When As substituting for P in Hf2NiP (P-1) (1 in 8) is calculated with BEEF-vdW (remark: doubtful: it includes the strain energy of another functional's geometry), the ΔE_sub is 0.86 eV. When monoclinic C1 Ge4 Sn1 (Cm) is calculated with DFT-PBEsol, the ΔHf is 0.37 eV per atom. We ran MS-PBEl on the (11-20) surface of In3AlP4 (R-3m) (3.8 Å film) and found that its conduction band minimum below the vacuum level is 4.46 eV. When monoclinic intermetallic YAg8Al4 (C2/m) is calculated with DFT-r2SCAN, the DOS within ~0.4 eV of EF is 0.321 states/eV per atom. We ran HISS on the (101) surface plane of tetragonal intermetallic RhPt4Al5 (P4/m) (thickness t = 8.5 Å) (remark: doubtful: it includes the strain energy of another functional's geometry) and found that its surface energy is 1.71 J/m². We ran DFT (LDA) on a tin-on-zinc substitution (Sn_Zn) in rhombohedral intermetallic Ca2Mg3Zn (R-3m) (on 1 of 4 sublattice sites) and found that its DOS within ~0.4 eV of EF is 0.619 states/eV per atom. We ran DFT-r2SCAN on the (100) surface plane of tetragonal rhodium cobalt antimonide (Rh2CoSb) (I4/mmm) (thickness t = 3.9 Å) and found that its net magnetization is 0.84 μB per atom. We ran DFT-r2SCAN on a neutral vacant oxygen site (Vac_O) (next to 1 Hf) in orthorhombic lanthanum hafnium zirconium oxide (La4HfZrO10) (Amm2) (vs. pure elements, 48 atoms/cell) and found that its E_f is 6.77 eV. We ran DFT-r2SCAN on tetragonal intermetallic Ir4CuGa3 (I4/mmm) and found that its volume is 13.5 Å³/atom. When the (001) surface plane of orthorhombic B3 N1 Ti3 (Cmcm) (thickness t = 4.5 Å) is calculated with HISS, the E_vac − EF is 3.75 eV. When a neutral vacant cobalt site (Vac_Co) in tetragonal intermetallic CoPt6Ni5 (P4/mmm) (supercell size: 48 atoms) is calculated with DFT-r2SCAN (remark: doubtful), the total magnetic moment per cell is 33.61 μ_B. When a cobalt-on-nickel substitution (Co_Ni) (4-fold site) in tetragonal intermetallic Sr2IrNi3Sn4 (P-4m2) (on 1 of 12 sublattice sites) is calculated with DFT-r2SCAN, the ΔE_sub is 0.64 eV.